Computed values

Within optB88-vdW//rev-vdW-DF2, the elementary step CCHCC* → CHCC* + C* on the Al/Cu-terminated (101) surface of θ-CuAl2 (remark: not checked against measurements; the surface itself rearranges) is found to have a reaction energy (each species adsorbed separately) of -0.10 eV.
Within r2SCAN+rVV10//rev-vdW-DF2, the reaction Ni(tmeda)(C2H5)Cl* + H* → Ni(tmeda)Cl* + C2H6* on Al-terminated NiAl(100) (tmeda: tetramethylethylenediamine) (remark: this method puts whole depositions too far uphill; a bond is so stretched that an adsorbate may be little more than its pieces; a pose with a barely broken bond is lower) is found to have a reaction energy (each species adsorbed separately) of -2.00 eV.
The reaction Si-C + H2S → Si-SH + H-C of one molecule with one Si-C bond in a-SiOCN (11 at.% H, Si40O40N18C10H14 supercell) (at one Si–C bond, 2.03 Å long, picked to give a low transition state, the attacked Si bound to 1 O, 1 N and 2 C and the leaving C bound to 4 Si at 99°, 115° and 116° to the bond) was studied in r2SCAN+rVV10 (remark: this method missed its lab check on reaction energies; the glass is a bond-switching model), where its reaction energy (from the free gas and the empty glass, negative if favourable) equals 0.28 eV.
Within RPBE//r2SCAN+rVV10, the etch step *Ga + *NH + HF(g) + NH3(g) → *Ga-F + *NH-H + NH3(g) (HF splitting its H-F bond over Ga and NH, with NH3 as the proton's relay) on GaN(10-10), with one NH2 on each top Ga and one H on each top N (0.99 nm² cell) (remark: not checked against measurements; other bonds change too) is found to have a reaction energy (from the separated reactants to the separated products) of 0.50 eV, a reaction energy (from the separated reactants to the adsorbed products, before desorption) of 0.14 eV and a desorption energy of the gaseous product of 0.37 eV.
Mo(HBr)NBr2* dissociation to MoNBr2* + HBr* on β-Mo2N(001) (Mo/N termination) was studied in r2SCAN+rVV10//rev-vdW-DF2 (remark: this method puts whole depositions too far uphill; a bond is so stretched that an adsorbate may be little more than its pieces), where its reaction energy (each species adsorbed separately) equals 0.01 eV.
The reaction Ge-Se + HF → Ge-F + H-Se of one molecule with one Ge-Se bond in amorphous phase of GeSe2 (at a typical Ge–Se–Ge linkage of 98°, breaking bond 2.37 Å, target Ge bonded to 4 Se, leaving Se to 2 Ge) was studied in r2SCAN+rVV10 (remark: this method missed its lab check on reaction energies; a learned potential made the glass), where its reaction energy (from the free gas and the empty glass, negative if favourable) equals 0.15 eV.
The reaction O-H* + (O)2Zr(NEtMe)2* → (O)3Zr(NEtMe)* + HNEtMe (later ligand exchange; following O-H* + Zr(NEtMe)4 → O-Zr(NEtMe)3* + HNEtMe and then O-H* + O-Zr(NEtMe)3* → (O)2Zr(NEtMe)2* + HNEtMe; the grafted Zr is bonded to two O and one OH of the surface) on α-Al2O3(0001) bearing 15.3 bridging OH per nm² (hydroxylated) (A_cell = 1.37 nm²) was studied in rev-vdW-DF2//r2SCAN+rVV10 (remark: not checked against measurements), where its reaction energy (to the separated products) equals 0.15 eV, its reaction energy (to the separated products, at the best site found) equals 0.09 eV, its reaction energy (to the adsorbed products, before desorption) equals -0.65 eV and its desorption energy of the gaseous product equals 0.80 eV.
Within rev-vdW-DF2, the dissociation of adsorbed Ta(CH3)2(NH2)Cl2 to adsorbed Ta(CH3)(NH2)Cl2 and CH3 on N-terminated ε-TaN(10-11) (remark: this method puts whole depositions too far uphill; a bond is so stretched that an adsorbate may be little more than its pieces) is found to have a reaction energy (each species adsorbed separately) of -0.77 eV.
the reaction HI* → H* + I* on Ir(111) precovered with 2.5 Me-amd per nm² (1.61 nm² cell, Me-amd: N,N'-dimethylacetamidinate) was studied in RPBE//rev-vdW-DF2 (remark: not checked against measurements), where its reaction energy (each species adsorbed separately) equals -1.41 eV.
the decomposition of chemisorbed or physisorbed CHCHN to surface-bound C2H2 and N on Co/Si-terminated CoSi2(110) was studied in r2SCAN+rVV10//rev-vdW-DF2 (remark: not checked against measurements), where its reaction energy (each species adsorbed separately) equals 0.27 eV.
Pt(CH3)(ads) → Pt(ads) + CH3(ads) on Pt(111) was studied in r2SCAN+rVV10//rev-vdW-DF2 (remark: this method puts whole depositions too far uphill), where its reaction energy (each species adsorbed separately) equals 0.20 eV.
Within rev-vdW-DF2, CCHCHCHCHC* → 2 CHCHC* on Si-terminated Mo5Si3(110) (remark: not checked against measurements) is found to have a reaction energy (each species adsorbed separately) of 0.54 eV.
Within r2SCAN+rVV10//rev-vdW-DF2, ZrCl* decomposition into Zr* and Cl* on the Al-terminated (110) surface of D0₂₃-structured ZrAl3 (remark: this method puts whole depositions too far uphill) is found to have a reaction energy (each species adsorbed separately) of 0.78 eV.
Within optB88-vdW//rev-vdW-DF2, the reaction CH3OH* → CH3* + OH* on Ru(0001) precovered with 1.3 dmpd per nm² (1.59 nm² cell, dmpd: 2,4-dimethylpentadienyl) (remark: not checked against measurements) is found to have a reaction energy (each species adsorbed separately) of -0.73 eV.
the reaction SiH4* + Br* → SiH3* + HBr* on Si-terminated hexagonal MoSi2(10-11) was studied in rev-vdW-DF2 (remark: not checked against measurements; the surface itself rearranges), where its reaction energy (each species adsorbed separately) equals 0.60 eV.
The reaction Sn-O + NH3 → Sn-NH2 + H-O of one molecule with one Sn-O bond in amorphous SnO2 (at one 2.06 Å bond picked as typical, with the attacked Sn bonded to 5 O, and the leaving O to 3 Sn at angles of 119° and 131° to the bond) was studied in r2SCAN on r2SCAN+rVV10 geometries (remark: the same calculation in r2SCAN+rVV10 missed its lab check on reaction energies; a learned potential made the glass; other bonds change too; the search is unsure in glasses with a metal), where its reaction energy (from the free gas and the empty glass, negative if favourable) equals 2.34 eV.